First-principles data

B3 aluminum phosphide, H_P center, with the pure elements as reservoirs by r2SCAN with HSE06 band edges (remark: not checked against measurements) => formation energy for E_F in the middle of the band gap 3.89 eV, stable charge state q at midgap E_F 2 e
H_i defect in amorphous Ga-Zn oxide, cation ratio Ga:Zn = 1:1, mean over 11 sites with 1 Ga + 1 Zn around the hydroxyl's O by HSE06 (remark: a learned potential made the glass; not checked against measurements) => E_a,min (single proton hop to another O, q = +1) 0.77 eV
gaseous IrCp(CO)(SMe2), name: carbonyl(cyclopentadienyl)(dimethyl sulfide)iridium by PBE0-D3(BJ)//ωB97X-D3(BJ) (remark: not checked against measurements; the ion is at best metastable) => VDE of the anion (dissociated into weakly bound fragments) 1.99 eV
a-In–Ga–Zn–O with cation ratio In:Ga:Zn = 1:3:6, Ga atom (bonded to 4 O; 3.07 Å from the defect) at an O vacancy (charge +2; the missing O was bonded to 1 In, 2 Ga and 1 Zn; nearest metals Zn at 2.3 Å, In at 2.6 Å, Ga at 2.8 Å, Ga at 2.9 Å and Ga at 3.1 Å) by LAK on r2SCAN geometries (remark: such values missed their lab check; a learned potential made the glass; the sign means little, as η is near 1) => quadrupole interaction constant C_Q of the ⁷¹Ga nucleus 9.6 MHz
Cu (111), bare, reaction HfCp2Me2 → Hf(C5H5)Me2* + C5H5* (HfCp2Me2 = bis(cyclopentadienyl)dimethylhafnium), 0.88 nm² cell by RPBE//r2SCAN+rVV10 (remark: r2SCAN+rVV10 missed its lab check on barriers; crowded by its periodic images) => reaction barrier from the adsorbed state 2.28 eV, energy of the transition state with respect to the separated reactants 2.72 eV
a-In–Ga–Zn–O with cation ratio In:Ga:Zn = 5:1:3, O atom (neighbours Zn at 1.99 Å (which has 5 O), In at 2.16 Å (5 O), In at 2.18 Å (6 O), In at 2.28 Å (5 O)), defect-free, quenched sample 3, 1 eV broadening, energy scale calibrated to ZnO's measured peak by r2SCAN with half a core hole (remark: such values missed their lab check; a learned potential made the glass) => X-ray absorption onset E_onset at the O K edge (0.25 Mb criterion) 531.34 eV, centroid energy of the O K-edge absorption spectrum between 528 and 548 eV 538.52 eV, energy position of peak 1 of 4 in the O K-edge X-ray absorption near-edge structure 532.7 eV, photon energy of O K-edge absorption peak 2 of 4 535.0 eV, hν at O K-edge XAS peak 3 of 4 539.5 eV, O K-edge XANES peak energy (peak 4 of 4) 547.0 eV
Mo(111) with adsorbed CH2CCHC(CH2)OH by detailed balance with unit sticking on r2SCAN+rVV10//rev-vdW-DF2 (remark: the same calculation in rev-vdW-DF2 missed its lab check on binding energies) => common logarithm of the desorption rate coefficient k_des in s⁻¹ at 200 °C -27.6, common logarithm of the desorption rate coefficient k_des in s⁻¹ at 300 °C -19.3, common logarithm of the desorption rate coefficient k_des in s⁻¹ at 400 °C -13.5
a-InGaZnO4 (low density, 4.75 g/cc), O atom (neighbours Ga at 1.82 Å (which has 4 O), Zn at 1.88 Å (3 O), In at 2.54 Å (4 O); 3.37 Å from the defect) at an O vacancy (charge 0; the missing O was bonded to 2 In and 1 Ga; nearest metals In at 1.5 Å, Ga at 1.9 Å, Zn at 3.0 Å, In at 3.1 Å and Ga at 3.4 Å) by r2SCAN (remark: such values missed their lab check; a learned potential made the glass; includes a lasting rearrangement of the glass) => ¹⁷O quadrupole coupling constant (C_Q) -6.23 MHz, η_Q 0.71
elementary step cyclo[CH2CH2CH2CH2CH]* → cyclo[CH2CH2CH2CHCH]* + H* on the Ru(10-15) surface by rev-vdW-DF2 (remark: this method missed its lab check) => E_a from the adsorbed reactant 0.07 eV
freestanding (-111)-oriented monoclinic HfO2 (P21/c) thin film with a thickness of 5 cation layers, with 1 HF taken up on each face per 44 Å² cell by r2SCAN+rVV10 (remark: not checked against measurements; sensitive to the arrangement of H) => mean bond length of F bound to 1 cation (at the face with the higher vacuum level) 1.97 Å, mean Bader charge of F bound to 1 cation (at the face with the higher vacuum level) -0.74 e, mean M–(μ_3-O) bond distance on the face with the higher vacuum energy level 2.12 Å, average Bader charge of 3-fold cation-coordinated oxygen at the higher-vacuum-level surface -1.32 e, mean M–(μ_4-O) bond distance on the face with the higher vacuum energy level 2.17 Å, average Bader charge of 4-fold cation-coordinated oxygen at the higher-vacuum-level surface -1.35 e
Pt5Bi8I3 (platinum bismuth iodide) [C2/m], r2SCAN structure, axes b < c < a by LAK + Boltzmann transport with a constant mean free path (remark: not checked against measurements; without dispersion, so weakly bound layers or chains may lie too far apart) => transverse ordinary magnetoresistance Δρ/ρ_0 (three-axis mean, B × mean free path = 100 T·nm) 2.3 %, transverse ordinary magnetoresistance Δρ/ρ_0 (three-axis mean, B × mean free path = 1000 T·nm) 82 %, orbital Δρ/ρ (B ∥ I, three-axis average, Bℓ = 100 T nm) 1.4 %, orbital Δρ/ρ (B ∥ I, three-axis average, Bℓ = 1000 T nm) 30 %
C2H2 adsorbed on Al-terminated θ-CuAl2(001) by detailed balance with unit sticking on RPBE//rev-vdW-DF2 (remark: the same calculation in rev-vdW-DF2 missed its lab check on binding energies) => common logarithm of the desorption rate coefficient k_des in s⁻¹ at 200 °C -1.2, common logarithm of the desorption rate coefficient k_des in s⁻¹ at 300 °C 1.9, common logarithm of the desorption rate coefficient k_des in s⁻¹ at 400 °C 4.1
gaseous MoCp2H2, name: bis(cyclopentadienyl)dihydridomolybdenum by binary-encounter-Bethe (BEB) theory on Hartree-Fock orbitals with an ωB97M-V threshold (remark: not checked against measurements; Hartree-Fock's electronic state may differ from DFT's) => electron-impact total ionization cross section (TICS) at 50 eV 27.2 Å², electron-impact total ionization cross section (TICS) at 70 eV 28.5 Å², electron-impact total ionization cross section (TICS) at 100 eV 27.5 Å², electron-impact total ionization cross section (TICS) at 200 eV 21.6 Å², electron-impact total ionization cross section (TICS) at 500 eV 12.6 Å², electron-impact total ionization cross section (TICS) at 1000 eV 7.64 Å²
bare Mo(110) vs. a-HfO2 (6.7 OH/nm²), initial uptake of MoO2Br2 with no inhibitor, precursor at 10 Pa by transition-state theory on optB88-vdW//r2SCAN+rVV10 (no better than guessing on published processes) (remark: r2SCAN+rVV10 missed its lab check on sticking probabilities; first steps on ideal surfaces, not a film's selectivity; one patch of a glass that a learned potential made; this approach missed its lab check on selectivity; uptake on Mo(110) may be too high) => log10[uptake rate on Mo(110) / uptake rate on HfO2] at 250 °C 0.0, log10[uptake rate on Mo(110) / uptake rate on HfO2] at 400 °C 0.1, log10[uptake rate on Mo(110) / uptake rate on HfO2] at 550 °C 0.5
gaseous AlMe2(OCH2CF3), name: dimethyl(2,2,2-trifluoroethoxo)aluminium by ωB97X-D3(BJ) => net atomic charge of aluminum in the Hirshfeld scheme 0.60 e, Hirshfeld partial charge on each Me ligand -0.16 e, Hirshfeld charge on the 2,2,2-trifluoroethoxo ligand -0.26 e
perovskite-type SrHfO3 with 1 Sr atom and 1 O atom removed from a cell of 8 formula units, lowest arrangement found, stress-free, space group Pm by r2SCAN+rVV10 (remark: not checked against measurements) => average distance from Sr to its bonded neighbors 2.688 Å, d_min of Sr bonds 2.505 Å, effective CN of Sr atoms 8.4, greatest distance of any Sr atom from its ideal site 0.26 Å, average distance from Hf to its bonded neighbors 2.062 Å, d_min of Hf bonds 1.951 Å
free-standing (100) slab of nonpolar orthorhombic (Pbcn) Hf0.5Zr0.5O2 with 6 cation layers, indexed on a 4.9 × 5.7 × 5.2 Å cell, Hf and Zr in alternate planes, at -3% biaxial strain, bare by r2SCAN+rVV10 (remark: not checked against measurements; the film left that phase as it relaxed, and what it became depends on the search) => layer-resolved ECoN averaged over both slab faces, cation layer 1 from the surface 5.0, layer-resolved ECoN averaged over both slab faces, cation layer 2 from the surface 6.5, layer-resolved ECoN averaged over both slab faces, cation layer 3 from the surface 6.6
A15 V3Sb [Pm-3n], r2SCAN structure by r2SCAN + Boltzmann transport with a constant relaxation time (remark: this method missed its lab check on Hall coefficients for a constant mean free path) => ordinary Hall coefficient R_0 in the weak-field limit at 295 K (negative for electron-like carriers) 3.80 ×10⁻¹⁰ m³/C
SiH2Br* dissociation to SiH2* + Br* over the hexagonal MoSi2(10-11) surface with Si termination by RPBE//rev-vdW-DF2 => E_a from the adsorbed reactant 0.07 eV
diamond cubic Si [Fd-3m], C on Si's site next to interstitial C, charge 0, spin 1, about D2d symmetry, nucleus: Si with 4 Si at 2.35 Å, 5.49 Å from the atom with the most spin, mean of 8 alike by PBEsol on HSE06 geometries => spin density integrated over the atom's Voronoi cell 0.014 electrons
boron nitride [F-43m], As_N center, charge +2, no free-carrier scattering, 1e20 defects/cm³, 300 K, relaxation-time approximation by HSE06 (partly with r2SCAN force constants) + T-matrix and Boltzmann transport (remark: the same calculation in r2SCAN missed its lab check on dopants that give free carriers; the defect's scattering is probably a little low; rough, as its electronic state depends on the k-points; the force constants are rough) => frequency below which phonons carry 50% of the heat 5.9 THz, MFP below which phonons contribute 50% of the lattice thermal conductivity 120 nm
bixbyite indium(III) oxide, Mn_In center, charge 0, spin 2, on the In site with 6 O at a mean 2.19 Å, about C2 symmetry, nucleus: In with 6 O at 2.10 to 2.23 Å, 3.87 Å from the atom with the most spin, mean of 2 alike by PBEsol on HSE06 geometries (remark: the isotropic part lacks core polarization) => indium-115 isotropic HFC constant 32.6 MHz, anisotropic ¹¹⁵In hyperfine interaction constant b (A∥ = a + 2b) 0.44 MHz
a-In–Ga–Zn–O with cation ratio In:Ga:Zn = 3:1:1, O atom (bonded to 2 In and 2 Zn at 1.95 to 2.13 Å), defect-free, quenched sample 1 by LAK on r2SCAN geometries (remark: such values missed their lab check; a learned potential made the glass; the sign means little, as η is near 1) => ¹⁷O quadrupole coupling constant (C_Q) 2.89 MHz
Ru + Pb system (two neutral atoms in free space), lowest electronic state found, relative to the separate atoms by scalar-relativistic ωB97M-V (remark: not checked against measurements) => potential energy of interaction with the atoms 0.4 Å apart 8107.4 eV, potential energy of interaction with the atoms 0.45 Å apart 5661.4 eV, potential energy of interaction with the atoms 0.5 Å apart 4071.6 eV, potential energy of interaction with the atoms 0.6 Å apart 2260.3 eV, potential energy of interaction with the atoms 0.7 Å apart 1309.0 eV, potential energy of interaction with the atoms 0.8 Å apart 773.3 eV
amorphous SiO2 with 4.1 OH/nm², MoF6 adsorbed on a full inhibitor layer of trimethoxy(propyl)silane (bound by Si(nPr)(OMe)3 + H* → SiC5H13O2* + CH4O; 2.8 per nm²), less one molecule per cell,, 1.45 nm² cell, gas at 10 Pa by transition-state theory on optB88-vdW//r2SCAN+rVV10 (remark: not checked against measurements; one patch of a glass that a learned potential made; the slab has a lower form; with estimated vibrations) => log10 of the equilibrium fractional coverage by the intact molecule at 400 °C, ignoring reactions -7.1
gas-phase dissociation ZrCl2(OMe)2⁻ → ZrCl2(OMe)⁻ + OCH3 by ωB97M-V//ωB97X-D3(BJ) (remark: not checked against measurements) => D(0 K) 4.41 eV
amorphous Al2O3 with 7.2 OH per nm², N atom (bonded to H, and to O and 2 Al of the surface) of intact adsorbed NH, coverage 0.90 per nm² by r2SCAN ΔSCF on r2SCAN+rVV10 geometries (remark: one small patch, and a learned potential made the glass; the surface is metastable, as it has a lower form; at best metastable, as a reacted form is lower; a bond of the surface opens) => N 1s binding energy (referenced to the vacuum level of the adsorbate-free surface, calibrated to one measured line) 404.67 eV
intermetallic Au3Cd [Pm-3m] by r2SCAN (remark: not checked against measurements) => ballistic conductance per unit area across the (001) plane 0.835 ×10¹⁵ S/m², ballistic conductance per unit area across the (110) plane 0.875 ×10¹⁵ S/m², ballistic conductance per unit area across the (111) plane 0.848 ×10¹⁵ S/m², orientation-averaged ballistic conductance per unit area 0.851 ×10¹⁵ S/m²
rutile cell of 8 TiO2 formula units with substitution of 1 Al for Ti and 1 F for O, lowest arrangement found, (001) film at -2% biaxial strain, space group Cm by PBEsol (remark: not checked against measurements) => lowest zone-centre optical mode frequency (24-atom cell, LO–TO splitting neglected) 64 cm⁻¹, Gamma-point frequency of the top optical branch (24-atom cell, nonanalytic term omitted) 838 cm⁻¹
Ge–Si oxidation by H2O2(aq) in SiGe modeled as the GeH(SiH3)2-SiH3 cluster, 3 further explicit waters, etchant at 1 mol/L, one-step oxidation by ωB97M-V/C-PCM//B3LYP-D4 (remark: this method missed its lab check) => reactant-complex free energy at 25 °C, referenced to the free reactants 34.1 kJ mol⁻¹, Gibbs energy of the transition state relative to the separated reactants (Ge-O forms, Si-O forms, Ge-Si breaks, O-O breaks and 4 H transfers, 25 °C) 140.0 kJ/mol, G_rel of the product complex (25 °C, reference: infinitely separated reactants) -386.4 kJ mol⁻¹
individual O atom on a suspended single-layer h-BN membrane with an isolated boron monovacancy by transition-state theory on r2SCAN+rVV10 (remark: not checked against measurements; a lower path may be missing; only between two bound sites, not for getting free; leaving the opening costs more; rough, by a factor of ten or more; no tunnelling) => log₁₀(k/s⁻¹) for through-sheet barrier crossing from the landing site at 25 °C 4.5, log10 of the prefactor for crossing the barrier through the sheet in s⁻¹ (from where it lands, 25 °C) 12.8, log₁₀(k/s⁻¹) for through-sheet barrier crossing from the landing site at 400 °C 9.2, log10 of the prefactor for crossing the barrier through the sheet in s⁻¹ (from where it lands, 400 °C) 12.8
free-standing h-BN monolayer with one six-membered ring removed, plus one K adatom by HSE06+rVV10 on r2SCAN+rVV10 geometries (remark: the same calculation in r2SCAN+rVV10 missed its lab check) => depth of the deepest binding site below the free-atom energy (positive if bound) 3.26 eV, ΔE at the most stable site, relative to an adatom on the defect-free sheet -3.07 eV